First-principles data

KC8 (Fddd), r2SCAN structure, axes a < b < c
functional: LAK + Boltzmann transport with a constant mean free path
remark: the same calculation in r2SCAN missed its lab check; a component's sign depends on the scattering that is assumed; so anisotropic that a polycrystal's value can lie far from the mean
ordinary Hall effect (OHE) coefficient in a weak a-axis magnetic field at 295 K (negative for electrons): -11.8 ×10⁻¹⁰ m³/C
normal Hall coefficient at 295 K (low field along b, negative for n-type conduction): -0.956 ×10⁻¹⁰ m³/C
ordinary weak-field Hall coefficient at 295 K with the field along the c axis (negative for electron-like carriers): 0.073 ×10⁻¹⁰ m³/C
directionally averaged low-field Hall coefficient R<sub>0</sub> at T = 295 K: -4.24 ×10⁻¹⁰ m³/C

half-Heusler CuMgSb, r2SCAN structure
functional: r2SCAN + Boltzmann transport with a constant mean free path
remark: this method missed its lab check; the bands' parts of the mean Hall coefficient nearly cancel, so unequal scattering could change even its sign
weak-field ordinary Hall coefficient at 295 K: 4.31 ×10⁻¹⁰ m³/C

fluorite-type Al<sub>2</sub>Pt
functional: r2SCAN + Boltzmann transport with electron-phonon scattering
remark: this method missed its lab check on Hall coefficients for a constant mean free path
weak-field ordinary Hall coefficient at 295 K: 1.30 ×10⁻¹⁰ m³/C
phonon-limited Hall mobility μ<sub>H</sub> at 295 K: 19 cm² V⁻¹ s⁻¹

Sc4Ru7Ge6 (Im-3m), r2SCAN structure
functional: r2SCAN with spin–orbit coupling + Boltzmann transport with a constant relaxation time
remark: the same calculation in r2SCAN missed its lab check on Hall coefficients for a constant mean free path; the mean Hall coefficient's sign depends on the scattering that is assumed
weak-field ordinary Hall coefficient at 295 K: -11.1 ×10⁻¹⁰ m³/C

InMg (P4/mmm, no. 123), r2SCAN structure
functional: r2SCAN + Boltzmann transport with a constant mean free path
remark: this method missed its lab check; the mean Hall coefficient's sign depends on the scattering that is assumed; the bands' parts of the mean Hall coefficient nearly cancel, so unequal scattering could change even its sign
ordinary Hall effect (OHE) coefficient in a weak a-axis magnetic field at 295 K (negative for electrons): -0.221 ×10⁻¹⁰ m³/C
ordinary weak-field Hall coefficient at 295 K with the field along the c axis (negative for electron-like carriers): 0.103 ×10⁻¹⁰ m³/C
directionally averaged low-field Hall coefficient R<sub>0</sub> at T = 295 K: -0.113 ×10⁻¹⁰ m³/C

YGe3 (Cmcm), r2SCAN structure, axes c < a < b
functional: r2SCAN + Boltzmann transport with a constant mean free path
remark: this method missed its lab check; the bands' parts of the mean Hall coefficient nearly cancel, so unequal scattering could change even its sign; so anisotropic that a polycrystal's value can lie far from the mean
ordinary Hall effect (OHE) coefficient in a weak a-axis magnetic field at 295 K (negative for electrons): -2.63 ×10⁻¹⁰ m³/C
normal Hall coefficient at 295 K (low field along b, negative for n-type conduction): 3.18 ×10⁻¹⁰ m³/C
ordinary weak-field Hall coefficient at 295 K with the field along the c axis (negative for electron-like carriers): 0.567 ×10⁻¹⁰ m³/C
directionally averaged low-field Hall coefficient R<sub>0</sub> at T = 295 K: 0.372 ×10⁻¹⁰ m³/C

Ni2ZnGe (Fm-3m), r2SCAN structure
functional: HSE06 + Boltzmann transport with a constant relaxation time
remark: the same calculation in r2SCAN missed its lab check on Hall coefficients for a constant mean free path
weak-field ordinary Hall coefficient at 295 K: 0.457 ×10⁻¹⁰ m³/C

GaCaGe (P6<sub>3</sub>/mmc, no. 194), r2SCAN structure
functional: r2SCAN with spin–orbit coupling + Boltzmann transport with a constant relaxation time
remark: the same calculation in r2SCAN missed its lab check on Hall coefficients for a constant mean free path; the mean Hall coefficient's sign depends on the scattering that is assumed; so anisotropic that a polycrystal's value can lie far from the mean
ordinary Hall effect (OHE) coefficient in a weak a-axis magnetic field at 295 K (negative for electrons): 0.721 ×10⁻¹⁰ m³/C
ordinary weak-field Hall coefficient at 295 K with the field along the c axis (negative for electron-like carriers): 19.6 ×10⁻¹⁰ m³/C
directionally averaged low-field Hall coefficient R<sub>0</sub> at T = 295 K: 7.00 ×10⁻¹⁰ m³/C

Ca5Pt3 (I4/mcm), r2SCAN structure
functional: LAK + Boltzmann transport with a constant mean free path
remark: the same calculation in r2SCAN missed its lab check
ordinary Hall effect (OHE) coefficient in a weak a-axis magnetic field at 295 K (negative for electrons): 1.13 ×10⁻¹⁰ m³/C
ordinary weak-field Hall coefficient at 295 K with the field along the c axis (negative for electron-like carriers): 1.57 ×10⁻¹⁰ m³/C
directionally averaged low-field Hall coefficient R<sub>0</sub> at T = 295 K: 1.27 ×10⁻¹⁰ m³/C

Zr<sub>3</sub>O (P6<sub>3</sub>22, no. 182), r2SCAN structure
functional: HSE06 + Boltzmann transport with a constant relaxation time
remark: the same calculation in r2SCAN missed its lab check on Hall coefficients for a constant mean free path; a component's sign depends on the scattering that is assumed; so anisotropic that a polycrystal's value can lie far from the mean
ordinary Hall effect (OHE) coefficient in a weak a-axis magnetic field at 295 K (negative for electrons): -1.07 ×10⁻¹⁰ m³/C
ordinary weak-field Hall coefficient at 295 K with the field along the c axis (negative for electron-like carriers): 9.82 ×10⁻¹⁰ m³/C
directionally averaged low-field Hall coefficient R<sub>0</sub> at T = 295 K: 2.56 ×10⁻¹⁰ m³/C

SnHf<sub>2</sub>C MAX phase, r2SCAN structure
functional: r2SCAN + Boltzmann transport with a constant relaxation time
remark: this method missed its lab check on Hall coefficients for a constant mean free path
ordinary Hall effect (OHE) coefficient in a weak a-axis magnetic field at 295 K (negative for electrons): -2.99 ×10⁻¹⁰ m³/C
ordinary weak-field Hall coefficient at 295 K with the field along the c axis (negative for electron-like carriers): -0.905 ×10⁻¹⁰ m³/C
directionally averaged low-field Hall coefficient R<sub>0</sub> at T = 295 K: -2.29 ×10⁻¹⁰ m³/C

ZrRuP (Pnma), r2SCAN structure, axes b < a < c
functional: PBEsol + Boltzmann transport with a constant mean free path
remark: the same calculation in r2SCAN missed its lab check
ordinary Hall effect (OHE) coefficient in a weak a-axis magnetic field at 295 K (negative for electrons): -0.621 ×10⁻¹⁰ m³/C
normal Hall coefficient at 295 K (low field along b, negative for n-type conduction): 0.562 ×10⁻¹⁰ m³/C
ordinary weak-field Hall coefficient at 295 K with the field along the c axis (negative for electron-like carriers): 0.036 ×10⁻¹⁰ m³/C
directionally averaged low-field Hall coefficient R<sub>0</sub> at T = 295 K: -0.008 ×10⁻¹⁰ m³/C

Heusler AlZrPd<sub>2</sub>, r2SCAN structure
functional: HSE06 + Boltzmann transport with a constant relaxation time
remark: the same calculation in r2SCAN missed its lab check on Hall coefficients for a constant mean free path; the lattice has imaginary phonons at 295 K in one or more functionals
weak-field ordinary Hall coefficient at 295 K: 0.364 ×10⁻¹⁰ m³/C

LiCa2Si3 (Pnnm), r2SCAN structure, axes c < a < b
functional: PBEsol + Boltzmann transport with a constant mean free path
remark: the same calculation in r2SCAN missed its lab check; so anisotropic that a polycrystal's value can lie far from the mean; numerically unsure, as it hardly conducts in one direction
ordinary Hall effect (OHE) coefficient in a weak a-axis magnetic field at 295 K (negative for electrons): 0.444 ×10⁻¹⁰ m³/C
normal Hall coefficient at 295 K (low field along b, negative for n-type conduction): 12.7 ×10⁻¹⁰ m³/C
ordinary weak-field Hall coefficient at 295 K with the field along the c axis (negative for electron-like carriers): 12.5 ×10⁻¹⁰ m³/C
directionally averaged low-field Hall coefficient R<sub>0</sub> at T = 295 K: 8.56 ×10⁻¹⁰ m³/C

Hf2CuSb3 (P-4m2), r2SCAN structure
functional: HSE06 + Boltzmann transport with a constant mean free path
remark: the same calculation in r2SCAN missed its lab check; a component's sign depends on the scattering that is assumed; so anisotropic that a polycrystal's value can lie far from the mean
ordinary Hall effect (OHE) coefficient in a weak a-axis magnetic field at 295 K (negative for electrons): 2.23 ×10⁻¹⁰ m³/C
ordinary weak-field Hall coefficient at 295 K with the field along the c axis (negative for electron-like carriers): 4.83 ×10⁻¹⁰ m³/C
directionally averaged low-field Hall coefficient R<sub>0</sub> at T = 295 K: 3.10 ×10⁻¹⁰ m³/C

RhSn4 (I41/acd), r2SCAN structure
functional: r2SCAN with spin–orbit coupling + Boltzmann transport with a constant relaxation time
remark: the same calculation in r2SCAN missed its lab check on Hall coefficients for a constant mean free path; a component's sign depends on the scattering that is assumed
ordinary Hall effect (OHE) coefficient in a weak a-axis magnetic field at 295 K (negative for electrons): 6.02 ×10⁻¹⁰ m³/C
ordinary weak-field Hall coefficient at 295 K with the field along the c axis (negative for electron-like carriers): 0.659 ×10⁻¹⁰ m³/C
directionally averaged low-field Hall coefficient R<sub>0</sub> at T = 295 K: 4.24 ×10⁻¹⁰ m³/C

Pd<sub>4</sub>Y<sub>3</sub> (R-3, no. 148), r2SCAN structure
functional: r2SCAN with spin–orbit coupling + Boltzmann transport with a constant relaxation time
remark: the same calculation in r2SCAN missed its lab check on Hall coefficients for a constant mean free path; the mean Hall coefficient's sign depends on the scattering that is assumed
ordinary Hall effect (OHE) coefficient in a weak a-axis magnetic field at 295 K (negative for electrons): -1.65 ×10⁻¹⁰ m³/C
ordinary weak-field Hall coefficient at 295 K with the field along the c axis (negative for electron-like carriers): 0.174 ×10⁻¹⁰ m³/C
directionally averaged low-field Hall coefficient R<sub>0</sub> at T = 295 K: -1.04 ×10⁻¹⁰ m³/C

β-PbLi, r2SCAN structure
functional: r2SCAN with spin–orbit coupling + Boltzmann transport with a constant relaxation time
remark: the same calculation in r2SCAN missed its lab check on Hall coefficients for a constant mean free path; the lattice has imaginary phonons at 295 K in one or more functionals
weak-field ordinary Hall coefficient at 295 K: -0.570 ×10⁻¹⁰ m³/C

antiperovskite SnSc<sub>3</sub>C, r2SCAN structure
functional: PBEsol + Boltzmann transport with a constant relaxation time
remark: the same calculation in r2SCAN missed its lab check on Hall coefficients for a constant mean free path
weak-field ordinary Hall coefficient at 295 K: -4.36 ×10⁻¹⁰ m³/C

Co<sub>6</sub>ZrGe<sub>6</sub> (P6/mmm, no. 191), r2SCAN structure
functional: r2SCAN with spin–orbit coupling + Boltzmann transport with a constant mean free path
remark: the same calculation in r2SCAN missed its lab check; so anisotropic that a polycrystal's value can lie far from the mean
ordinary Hall effect (OHE) coefficient in a weak a-axis magnetic field at 295 K (negative for electrons): 0.557 ×10⁻¹⁰ m³/C
ordinary weak-field Hall coefficient at 295 K with the field along the c axis (negative for electron-like carriers): 5.55 ×10⁻¹⁰ m³/C
directionally averaged low-field Hall coefficient R<sub>0</sub> at T = 295 K: 2.22 ×10⁻¹⁰ m³/C

Mg3Au (P63/mmc), r2SCAN structure
functional: r2SCAN + Boltzmann transport with a constant relaxation time
remark: this method missed its lab check on Hall coefficients for a constant mean free path
ordinary Hall effect (OHE) coefficient in a weak a-axis magnetic field at 295 K (negative for electrons): 2.73 ×10⁻¹⁰ m³/C
ordinary weak-field Hall coefficient at 295 K with the field along the c axis (negative for electron-like carriers): 2.12 ×10⁻¹⁰ m³/C
directionally averaged low-field Hall coefficient R<sub>0</sub> at T = 295 K: 2.53 ×10⁻¹⁰ m³/C

In<sub>3</sub>Pd<sub>5</sub> (Pbam, no. 55), r2SCAN structure, axes c < a < b
functional: LAK + Boltzmann transport with a constant mean free path
remark: the same calculation in r2SCAN missed its lab check; the mean Hall coefficient's sign depends on the scattering that is assumed
ordinary Hall effect (OHE) coefficient in a weak a-axis magnetic field at 295 K (negative for electrons): -1.53 ×10⁻¹⁰ m³/C
normal Hall coefficient at 295 K (low field along b, negative for n-type conduction): -3.77 ×10⁻¹⁰ m³/C
ordinary weak-field Hall coefficient at 295 K with the field along the c axis (negative for electron-like carriers): -0.487 ×10⁻¹⁰ m³/C
directionally averaged low-field Hall coefficient R<sub>0</sub> at T = 295 K: -1.93 ×10⁻¹⁰ m³/C

Rh3Pb2Se2 (R-3m), r2SCAN structure
functional: r2SCAN with spin–orbit coupling + Boltzmann transport with a constant mean free path
remark: the same calculation in r2SCAN missed its lab check; the mean Hall coefficient's sign depends on the scattering that is assumed
ordinary Hall effect (OHE) coefficient in a weak a-axis magnetic field at 295 K (negative for electrons): -3.16 ×10⁻¹⁰ m³/C
ordinary weak-field Hall coefficient at 295 K with the field along the c axis (negative for electron-like carriers): 0.480 ×10⁻¹⁰ m³/C
directionally averaged low-field Hall coefficient R<sub>0</sub> at T = 295 K: -1.95 ×10⁻¹⁰ m³/C

CuScGe (P-62m, no. 189), r2SCAN structure
functional: r2SCAN with spin–orbit coupling + Boltzmann transport with a constant mean free path
remark: the same calculation in r2SCAN missed its lab check; the mean Hall coefficient's sign depends on the scattering that is assumed; so anisotropic that a polycrystal's value can lie far from the mean
ordinary Hall effect (OHE) coefficient in a weak a-axis magnetic field at 295 K (negative for electrons): -17.7 ×10⁻¹⁰ m³/C
ordinary weak-field Hall coefficient at 295 K with the field along the c axis (negative for electron-like carriers): 31.7 ×10⁻¹⁰ m³/C
directionally averaged low-field Hall coefficient R<sub>0</sub> at T = 295 K: -1.25 ×10⁻¹⁰ m³/C

Heusler LuPd2In (Fm-3m), r2SCAN structure
functional: r2SCAN + Boltzmann transport with a constant relaxation time
remark: this method missed its lab check on Hall coefficients for a constant mean free path; the mean Hall coefficient's sign depends on the scattering that is assumed
weak-field ordinary Hall coefficient at 295 K: 0.032 ×10⁻¹⁰ m³/C

Ir<sub>3</sub>ScSi<sub>7</sub> (R-3c, no. 167), r2SCAN structure
functional: LAK + Boltzmann transport with a constant relaxation time
remark: the same calculation in r2SCAN missed its lab check on Hall coefficients for a constant mean free path; its Fermi surface is small, so slight doping could change this greatly; the mean Hall coefficient's sign depends on the scattering that is assumed
ordinary Hall effect (OHE) coefficient in a weak a-axis magnetic field at 295 K (negative for electrons): 230 ×10⁻¹⁰ m³/C
ordinary weak-field Hall coefficient at 295 K with the field along the c axis (negative for electron-like carriers): 56.4 ×10⁻¹⁰ m³/C
directionally averaged low-field Hall coefficient R<sub>0</sub> at T = 295 K: 172 ×10⁻¹⁰ m³/C

Ga<sub>8</sub>Cu<sub>3</sub>Lu<sub>3</sub> (Immm, no. 71), r2SCAN structure, axes a < b < c
functional: LAK + Boltzmann transport with a constant relaxation time
remark: the same calculation in r2SCAN missed its lab check on Hall coefficients for a constant mean free path; the mean Hall coefficient's sign depends on the scattering that is assumed
ordinary Hall effect (OHE) coefficient in a weak a-axis magnetic field at 295 K (negative for electrons): 0.437 ×10⁻¹⁰ m³/C
normal Hall coefficient at 295 K (low field along b, negative for n-type conduction): -0.737 ×10⁻¹⁰ m³/C
ordinary weak-field Hall coefficient at 295 K with the field along the c axis (negative for electron-like carriers): 9.76 ×10⁻¹⁰ m³/C
directionally averaged low-field Hall coefficient R<sub>0</sub> at T = 295 K: 3.15 ×10⁻¹⁰ m³/C

ThCr2Si2-type SrCo2Si2 (I4/mmm), r2SCAN structure
functional: HSE06 + Boltzmann transport with a constant relaxation time
remark: the same calculation in r2SCAN missed its lab check on Hall coefficients for a constant mean free path; the mean Hall coefficient's sign depends on the scattering that is assumed
ordinary Hall effect (OHE) coefficient in a weak a-axis magnetic field at 295 K (negative for electrons): 5.63 ×10⁻¹⁰ m³/C
ordinary weak-field Hall coefficient at 295 K with the field along the c axis (negative for electron-like carriers): -2.05 ×10⁻¹⁰ m³/C
directionally averaged low-field Hall coefficient R<sub>0</sub> at T = 295 K: 3.07 ×10⁻¹⁰ m³/C

In<sub>2</sub>Au<sub>2</sub>Ba (Pnma, no. 62), r2SCAN structure, axes b < a < c
functional: PBEsol + Boltzmann transport with a constant mean free path
remark: the same calculation in r2SCAN missed its lab check; so anisotropic that a polycrystal's value can lie far from the mean
ordinary Hall effect (OHE) coefficient in a weak a-axis magnetic field at 295 K (negative for electrons): 0.572 ×10⁻¹⁰ m³/C
normal Hall coefficient at 295 K (low field along b, negative for n-type conduction): 6.52 ×10⁻¹⁰ m³/C
ordinary weak-field Hall coefficient at 295 K with the field along the c axis (negative for electron-like carriers): 2.00 ×10⁻¹⁰ m³/C
directionally averaged low-field Hall coefficient R<sub>0</sub> at T = 295 K: 3.03 ×10⁻¹⁰ m³/C

Pd<sub>4</sub>Ca<sub>4</sub>Si<sub>3</sub> (C2/c, no. 15), r2SCAN structure, axes b < c < a
functional: r2SCAN with spin–orbit coupling + Boltzmann transport with a constant mean free path
remark: the same calculation in r2SCAN missed its lab check
directionally averaged low-field Hall coefficient R<sub>0</sub> at T = 295 K: 2.73 ×10⁻¹⁰ m³/C

Mg (Im-3m), r2SCAN structure
functional: PBEsol + Boltzmann transport with a constant mean free path
remark: the same calculation in r2SCAN missed its lab check; the lattice has imaginary phonons at 295 K in one or more functionals
weak-field ordinary Hall coefficient at 295 K: -0.629 ×10⁻¹⁰ m³/C

Sr (Im-3m, no. 229), r2SCAN structure
functional: PBEsol + Boltzmann transport with a constant mean free path
remark: the same calculation in r2SCAN missed its lab check
weak-field ordinary Hall coefficient at 295 K: 11.3 ×10⁻¹⁰ m³/C